Calculated properties

Task: estimate the harmonic transition-state theory on rev-vdW-DF2 result for the reaction Rh(PF3)* → Rh* + PF3* on Al/Rh-terminated RhAl(110) precovered with 7.9 P per nm² (1.01 nm² cell) (remark: this method missed its lab check on clean surfaces' barriers; the surface itself rearranges; the layer rearranges into a lower form than its reference; the layer has a lower arrangement that the search missed; counts from the reactant's rearranged layer; the top may be too high, as its layer is in a higher form than the reactant's; the search may have missed a lower arrangement of the layer; the barrier may be too low, as DFT didn't follow the whole path).
Answer: log10 of the forward rate constant in s⁻¹ at 200 °C 3.3, log10 of the forward rate constant in s⁻¹ at 300 °C 5.1 and log10 of the forward rate constant in s⁻¹ at 400 °C 6.4

Q: What does rev-vdW-DF2 give for the reaction SiCl4* → SiCl3* + Cl* on Si-terminated CoSi2(111) precovered with 3.4 (Cp) per nm² (1.49 nm² cell) (remark: this method missed its lab check on clean surfaces' barriers; the barrier may be too high, as the path starts above the reactants' lowest state; the surface itself rearranges; the layer rearranges into a higher form than its reference, and a lower one may exist; the search may have missed a lower arrangement of the layer; the barrier may be too low, as DFT didn't follow the whole path)?
A: The E$_a$ from the adsorbed reactant is 1.63 eV and the transition-state energy referenced to the vapor-phase reactant is 1.21 eV.

Q: What does harmonic transition-state theory on r2SCAN+rVV10//rev-vdW-DF2 give for bond scission SiH$_3$CH$_3$* → SiH$_2$CH$_3$* + H* on Ni/Si-terminated NiSi(111) bearing 1.9 coadsorbed dimethylaminopropoxide (dmap) per nm² (1.54 nm² cell, dmap: 1-dimethylamino-2-propoxide) (remark: the same calculation in rev-vdW-DF2 missed its lab check on clean surfaces' barriers; the layer rearranges into a lower form than its reference; the layer has a lower arrangement that the search missed; the saddle has no imaginary mode on a rigid slab; the barrier may be too low, as DFT didn't follow the whole path)?
A: The lg(k$_{rev}$/s⁻¹) at 300 °C, site-normalised, unit coverages is 0.5.

Q: What does RPBE give for B at the Σ17 (410)[001] symmetric tilt grain boundary in fcc Cu (one solute atom per 0.79 nm²) (remark: the same calculation in r2SCAN missed its lab check)?
A: The energy change on moving the solute from an interstitial site in bulk Cu to the most stable segregation site is -1.23 eV.

Task: estimate the HSE06 result for interstitial S in BN [F-43m] (in the lowest form on its migration path) (remark: a rival form or path lies close; not checked against measurements).
Answer: minimum principal component of the elastic dipole tensor, charge state +2, Fermi level at the valence band maximum (positive for expansion) 40.1 eV, middle of the three eigenvalues of the elastic dipole P, charge state q = +2, Fermi level pinned at the VBM, P > 0 for expansion 43.3 eV and maximum eigenvalue of the elastic dipole tensor P$_{ij}$ for q = +2 and E$_F$ = E$_{VBM}$ (positive = expansive) 66.1 eV

Q: What does TASK on r2SCAN geometries give for P-doped Si$_3$Ge (P-4m2, 1.04% of Si sites substituted, 3.8×10²⁰ cm⁻³) (ordered alloy, periodic array of neutral dopants, site beside 4 Si, at the undoped r2SCAN lattice, site symmetry -42m, no spin-orbit coupling) (remark: not checked against measurements; another form is close in energy, and other methods may prefer it)?
A: The shift of the valence band maximum on doping, referenced to the host atomic cores is -0.028 eV, the Bloch spectral weight of the VB edge is 99 %, the VBM weight on P is 0.5 %, the ΔE$_C$ on doping (host-core aligned) is -0.039 eV, the Bloch spectral weight of the CB edge is 100 % and the P contribution to the conduction band minimum is 0.7 %.

Q: What does DD-r2SCAN give for Ru$_\text{Ti}$ in rutile (TiO$_2$) (net spin 2 μB at charge 0 and 1 μB at charge -1) (remark: depends on the cell's size)?
A: The mass-weighted structural difference ΔQ = (Σ m$_i$ ΔR_i²)^½ between charge states 0 and -1 is 1.37 amu^½ Å and the maximum displacement of any atom between the q = 0 and q = -1 geometries is 0.07 Å.

Task: estimate the r2SCAN on HSE06 geometries result for the Sc$_\text{Mg}$–F$_\text{O}$ complex in MgO (charge 0, spin 1, about Cs symmetry, nucleus: O with 6 Mg at 2.10 to 2.14 Å, 3.59 Å from the atom with the most spin, mean of 2 alike) (remark: the ground state is unsure; in a test radical the isotropic part was over 25% off the all-electron value).
Answer: isotropic hyperfine interaction with the oxygen-17 nucleus -19.2 MHz and A$_{dip}$(¹⁷O) (A∥ = A$_{iso}$ + 2A_dip) -1.09 MHz

Q: What does LAK ΔSCF on r2SCAN geometries give for an O atom (neighbours In at 2.17 Å (which has 5 O), In at 2.18 Å (4 O), In at 2.26 Å (6 O), In at 2.30 Å (6 O); 3.77 Å from the defect) at an O vacancy (charge 0; the missing O was bonded to 2 In and 1 Zn; nearest metals In at 1.5 Å, In at 1.9 Å, Zn at 2.1 Å, Zn at 3.6 Å and In at 3.6 Å) in amorphous In-Zn-O with In:Zn = 2:1 (remark: not checked against measurements; a learned potential made the glass; includes a lasting rearrangement of the glass)?
A: The E$_B$(O 1s) − ⟨E$_B$(O 1s, defect-free film)⟩ is -0.26 eV.

Task: estimate the ωB97X-D3(BJ) result for the transition state of the gas-phase protolysis MoCp2Cl2 + CH3OH → Mo(CH3O)CpCl2 + CpH (triplet path).
Answer: H···C separation in the nascent bond 1.34 Å and Mayer bond order of the incipient H···C bond 0.53

Task: estimate the HSE06 result for the N$_\text{i}$–Sn$_\text{Hf}$ complex in m-HfO$_2$ (in its lowest form at each charge) (remark: not checked against measurements).
Answer: (-1/-3) transition level above the valence band 3.84 eV, pressure coefficient of the energy separation from the VBM up to the (-1/-3) level 9 meV/GPa and linear pressure coefficient of E$_{CBM}$ − ε(-1/-3) -8 meV/GPa

Q: What does ωB97X-D3(BJ) give for the reactant complex of the gas-phase reaction Hf(CH3O)3Cp + SiH(OSiH3)3 → HfH(CH3O)2Cp + Si(OCH3)(OSiH3)3 (singlet; second reactant: a molecular model of a hydride; surface modeled: silica)?
A: The Hf-O bond length (bond that breaks during the reaction) is 2.14 Å, the Mayer bond order of the Hf–O bond broken in the reaction is 0.50, the Si-H bond length (bond that breaks during the reaction) is 1.49 Å, the Mayer bond order of the Si–H bond broken in the reaction is 0.99, the r(Hf–H) for the bond made in the reaction is 4.10 Å and the MBO of the Hf–H bond that forms in the reaction is 0.00.

Task: estimate the transition-state theory on RPBE with PBEsol's prefactor result for a single Ti adatom on Ti(0001) with the in-plane lattice expanded by 3% in both directions (remark: not checked against measurements; only a scale, as the barrier is under 3 kT).
Answer: hopping rate per path in the easiest direction at 25 °C 2.1e+11 s⁻¹, hopping rate per path in the easiest direction at 100 °C 3e+11 s⁻¹, hopping rate per path in the easiest direction at 250 °C 4.6e+11 s⁻¹ and hopping rate per path in the easiest direction at 400 °C 5.9e+11 s⁻¹

Task: estimate the CCSD(T)//ωB97X-D3(BJ) result for the ligand redistribution ZrF$_4$(g) + SiH$_2$Cl$_2$(g) → ZrHF$_3$(g) + SiHCl$_2$F(g) (remark: not checked against measurements).
Answer: H(products) − H(reactants) at 298 K 75.8 kJ mol⁻¹

Task: estimate the r2SCAN ΔSCF result for a Ga atom (with a share of the trapped electrons; neighbours O at 1.96, 2.00, 2.03 and 2.22 Å; nearest metal Ga at 2.48 Å; 1.63 Å from the defect) at an O vacancy holding one H (charge -1; as H on metal; the missing O was bonded to 1 In, 2 Ga and 1 Zn; nearest metals Ga at 1.6 Å, Ga at 1.6 Å, Zn at 2.1 Å, In at 2.1 Å and In at 3.7 Å) in amorphous In-Ga-Zn-O (In:Ga:Zn = 2:1:1) (remark: not checked against measurements; a learned potential made the glass; it may ionize in a larger cell; metals trap two of the electrons, and in HSE06 such forms are almost never as stable as charge +1; without the cell's charged background, about 0.2 eV higher per unit of positive charge).
Answer: E$_B$(Ga 2p) − ⟨E$_B$(Ga 2p, defect-free film)⟩ -0.18 eV

Q: What does r2SCAN give for an O atom (bonded to 5 Zn; to 4 Zn without the defect; 2.47 Å from the defect) at an O vacancy holding one H (charge -1; as H on metal; the missing O was bonded to 1 In and 3 Zn; nearest metals Zn at 1.3 Å, In at 2.0 Å, Zn at 2.1 Å, Zn at 2.3 Å and Zn at 3.1 Å) in amorphous In-Zn-O with In:Zn = 1:3 (remark: not checked against measurements; a learned potential made the glass; it may ionize in a larger cell; metals trap two of the electrons, and in HSE06 such forms are almost never as stable as charge +1; without the cell's charged background, about 0.2 eV higher per unit of positive charge; with the core hole its sign may differ)?
A: The O 1s BE shift (initial state only) vs. mean O BE of the defect-free film is -0.13 eV and the O 1s binding energy shift without final-state effects, relative to the same atom in the absence of the defect is 0.05 eV.

Task: estimate the r2SCAN+rVV10 result for the band of the bend of OH bonded to Si (mixed with the Si-O stretch of OH bonded to Si; motion of the slab's own bonds; the lower in wavenumber of 2 such; one mode per cell) at the reacting site before the step O-SiMe3* + Si2Cl6 → O-Si(SiCl3)Cl2* + SiMe3Cl (earlier: SiMe3(NMe2) binds at O-H and loses NMe2 as HNMe2; SiCl3 = trichlorosilyl) on hydroxylated (101) face of α-cristobalite SiO$_2$ with 4.9 OH nm⁻² present as single silanols (1.6 nm² cell).
Answer: share of the assigned vibration in the band 39 %

Q: What does r2SCAN+rVV10 give for a C atom (in C4F3; bonded to F and C, and to Al of the surface) of reacted hexafluorobutadiene (split into 3 × F (on Al) and C4F3 (on Al and N)) on clean (10-10)-oriented AlN surface (coverage 1.08 per nm²) (remark: other products may be lower)?
A: The bond distance R(C–F) is 1.34 Å, the C–C bond length is 1.36 Å, the length of the C-Al bond to the substrate is 2.00 Å and the z coordinate relative to the highest non-hydrogen atom of the slab without adsorbate is 2.0 Å.

Task: estimate the HSE06-D3(BJ)//r2SCAN+rVV10 result for the reaction Ga* + 3 F* + 3 HI(g) → GaI3(g) + 3 HF(g) at the added Ga atom (originally bonded to 6 F) on GaF3(01-12) with one added GaF3 unit (2.01 nm² cell) (remark: r2SCAN+rVV10 missed its lab check on which materials etch).
Answer: overall energy of reaction per atom etched 0.43 eV

Task: estimate the RPBE//rev-vdW-DF2 result for Ir(CH2CH)(C2H4) adsorbed on Ir(100) (remark: the same calculation in rev-vdW-DF2 missed its lab check).
Answer: formation energy with Ir(s), CH$_4$(g) and H$_2$(g) as reference states 3.67 eV

Q: What does CCSD(T)//ωB97X-D3(BJ) give for the reaction ZrCl$_4$(CO)(g) → ZrCl$_4$(g) + CO(g) (remark: not checked against measurements)?
A: The ΔE$_{diss}$(0 K) is 0.23 eV.

Q: What does r2SCAN give for an In atom (neighbours O at 2.07, 2.12, 2.15, 2.24 and 2.36 Å; nearest metal Ga at 2.97 Å; 2.45 Å from the defect) at an O vacancy holding one H (charge 0; as H on metal; the missing O was bonded to 2 In and 2 Ga; nearest metals In at 1.8 Å, Ga at 2.1 Å, In at 2.5 Å, Ga at 2.9 Å and In at 3.0 Å) in amorphous In-Ga-O with In:Ga = 2:1 (remark: not checked against measurements; a learned potential made the glass; it may ionize in a larger cell; this method's Ga and In couplings were 30 to 70% too small in two measured radicals; the isotropic part lacks core polarization; this form is never the stable one in HSE06)?
A: The ¹¹⁵In isotropic hyperfine coupling constant is 1102 MHz, the ¹¹⁵In HFCC (smallest-magnitude principal component) is 1048 MHz, the ¹¹⁵In A-tensor principal value (middle by absolute value) is 1050 MHz and the largest-magnitude principal value of the ¹¹⁵In hyperfine tensor is 1209 MHz.

Task: estimate the r2SCAN+rVV10 + transition-state theory with a kT/h prefactor result for an O vacancy near the interface of amorphous Al2O3 on monolayer WSe2 (5.8 Å into the amorphous Al2O3 from interface 1, total charge +1, reaction: H in the O vacancy → the vacancy + H on a nearby anion) (remark: one path at one site in one model; not checked against measurements).
Answer: base-10 logarithm of the zero-point-corrected forward rate in s⁻¹ at 125 °C -22.8 and base-10 logarithm of the zero-point-corrected forward rate in s⁻¹ at 400 °C -8.0

Task: estimate the r2SCAN+rVV10 result for a shorted FeCAP made of (001)-oriented Pca21 Hf$_{0.5}$Zr$_{0.5}$O$_2$ and (111)-oriented, titanium-terminated TiN electrodes (8 cation planes thick, ordered alloy, rock-salt TiN strained to fit the film, abrupt single-domain model, polarization counted from cubic fluorite, polarized from bottom to top, with one added O atom between cation planes 5 and 6 from the bottom, one per 79 Å², neutral cell, planes counted from the interface that the polarization points away from) (remark: not checked against measurements; the added atom left the layer that it was put in; the film became distorted at an interface).
Answer: mean Bader charge per cation in cation plane 1 2.19 e, mean Bader charge per cation in cation plane 2 2.67 e, mean Bader charge per cation in cation plane 3 2.67 e, mean Bader charge per cation in cation plane 4 2.67 e, mean Bader charge per cation in cation plane 5 2.67 e and mean Bader charge per cation in cation plane 6 2.66 e